Calculated properties

With r2SCAN+rVV10, we obtain for NpNa2I6 (R-3) an electron effective mass of 14.00 m_e.

With r2SCAN+rVV10, we obtain for BiBa4Te2Br (I4/mmm) an electron effective mass of 0.37 m_e.

With r2SCAN, we obtain for W3Gd2Ba6O18 (R-3m) an electron effective mass of 1.70 m_e.

Calculations on C8H2ClIN2S2Se2 (Pc) with r2SCAN+rVV10 yield an electron effective mass of 7.00 m_e.

Calculations on C14H24N6Rb2 (P-1) with r2SCAN+rVV10 yield an electron effective mass of 9.80 m_e.

Calculations on Rb2(H6TeO6)(SO4) (P21/c) with r2SCAN yield an electron effective mass of 0.92 m_e.

With r2SCAN, we obtain for RbRhAs2O7 (P-1) an electron effective mass of 1.60 m_e.

With r2SCAN, we obtain for Bi6ZnO7(PO4)2 (C2) an electron effective mass of 0.78 m_e.

Calculations on perovskite manganese metastannate (Pnma) with r2SCAN+U yield an electron effective mass of 0.30 m_e.

With r2SCAN, we obtain for Rb2Pa(IO3)6 (R-3) an electron effective mass of 1.30 m_e.

With r2SCAN+rVV10, we obtain for EuIF (P4/nmm) an electron effective mass of 0.68 m_e.

With r2SCAN+U, we obtain for triclinic nickel metavanadate an electron effective mass of 4.40 m_e.

With r2SCAN, we obtain for Cs2RbIF6 (P-1) an electron effective mass of 2.90 m_e.

With r2SCAN+rVV10, we obtain for C10H8O3 (P-1) an electron effective mass of 4.30 m_e.

With r2SCAN, we obtain for LaB2O4F (Pbca) an electron effective mass of 46.00 m_e.

With r2SCAN+U+rVV10, we obtain for VNa2KBr6 (R3) an electron effective mass of 7.70 m_e.

With r2SCAN, we obtain for ZrCuNS (R-3m) an electron effective mass of 0.82 m_e.

Calculations on ordered K0.5Na0.5C (Pnma) with r2SCAN yield an electron effective mass of 1.70 m_e.

Calculations on AuAgCs4As2 (C2/m) with r2SCAN+rVV10 yield an electron effective mass of 0.39 m_e.

Calculations on molybdenum trioxide (P63/m) with r2SCAN yield an electron effective mass of 6.30 m_e.

With r2SCAN+U, we obtain for CrMgSi2O6 (P21/c) an electron effective mass of 12.00 m_e.

Calculations on Pu3TlK4O12 (Fmmm) with r2SCAN yield an electron effective mass of 4.80 m_e.

With r2SCAN+rVV10, we obtain for C18H24N4O8S2 (P-1) an electron effective mass of 40.00 m_e.

Calculations on Fe2KS3 (Cmcm) with r2SCAN yield an electron effective mass of 16.00 m_e.